Simulation summary

r²SCAN predicts that a (100)-oriented Sn5S6 surface (C2/m) has a surface energy of 0.13 J/m².
r²SCAN predicts that a (101)-oriented chalcopyrite ZnGeSb2 surface (I-42d) (remark: may be polar) has a surface energy of 0.64 J/m².
r²SCAN gives a (301)-oriented FeIrO4 surface (I41md) a surface energy of 1.44 J/m².
r²SCAN predicts that a (116)-oriented Ta4MoFe surface (P4/mmm) has a surface energy of 3.05 J/m².
r2SCAN+rVV10 gives the (001) surface of F (Cmce) a surface energy of 0.11 J/m².
r²SCAN gives a (110)-oriented InAl2N3 surface (Cmc21) a surface energy of 2.05 J/m².
r²SCAN gives a (10-10)-oriented MnAl5 surface (P-62m) a surface energy of 1.19 J/m².
r²SCAN predicts that a (321)-oriented CaAg9Al2 surface (I41/amd) has a surface energy of 0.96 J/m².
r²SCAN predicts that the (105) surface of Fe5AlSi4 (P4/mmm) (no spin) has a surface energy of 2.32 J/m².
GGA-PBEsol predicts that a (112)-oriented TiV5 surface (P-1) has a surface energy of 2.62 J/m².
r²SCAN gives a (001)-oriented WCoB surface (Pnma) (spin-restricted) a surface energy of 3.81 J/m².
r²SCAN gives a (11-1)-oriented Na3PdIn3O8 surface (C2/m) (remark: may be polar) a surface energy of 0.90 J/m².
r²SCAN gives a (101)-oriented surface of silver tetrathiophosphate (Ag3PS4) (I-42m) a surface energy of 0.25 J/m².
r²SCAN predicts that a (210)-oriented inverse Heusler Fe2CoGa surface has a surface energy of 2.10 J/m².
r2SCAN+rVV10 gives a (10-2)-oriented SbAs3Te6 surface (P21/m) a surface energy of 0.19 J/m².
r²SCAN gives a (110)-oriented BaGa2SiSe6 surface (P1) a surface energy of 0.39 J/m².